First-principles data

Al2SbAs [P-4m2, no. 115], bismuth-on-aluminum substitution, atomically ordered alloy
functional: DD-RSH-CAM
remark: spin-orbit coupling matters here, and is left out
(+/0) CTL above the VBM: 0.64 eV
(+/0) CTL below the CBM: 0.79 eV

cubic ZnS, nitrogen-on-sulfur substitution, total magnetic moment 0 μB for q = +1 and 1 μB for q = 0
functional: r2SCAN
remark: it has rearranged away from the named sites; one charge would lose its carrier to a band; this method missed its lab check
(+/0) CTL above the VBM: -0.54 eV
(+/0) CTL below the CBM: 3.25 eV

C [Fd-3m, no. 227], substitutional aluminum paired with substitutional germanium, lowest-energy configuration for each charge state
functional: DD-r2SCAN
remark: the pair may not be bound
(0/-) CTL above the VBM: 3.29 eV
rate of change with pressure of E_T − E_V for the (0/-1) level: 10 meV/GPa
d[E_C − ε(0/-1)]/dP: -5 meV/GPa

B-Nb2O5, silver-on-niobium substitution
functional: r2SCAN with HSE06 band edges
remark: less sure for a partly filled d or f shell; the host's gap is unsure
(2-/3-) CTL above the VBM: 2.09 eV
(2-/3-) CTL below the CBM: 1.97 eV
(3-/4-) CTL above the VBM: 2.71 eV
(3-/4-) CTL below the CBM: 1.35 eV